{"formula": "hexagonal ScHfInN", "sg": "P-6m2, No. 187", "xc": "r2SCAN meta-GGA", "orientationally averaged coefficient of linear thermal expansion αL at 300 K from fully quasiharmonic r²SCAN calculations [×10⁻⁶ K⁻¹]": 8.2, "degree of cancellation of the positive thermal expansivity contribution by negative-γ phonon modes at T = 300 K (r2SCAN meta-GGA) [%]": 0.00}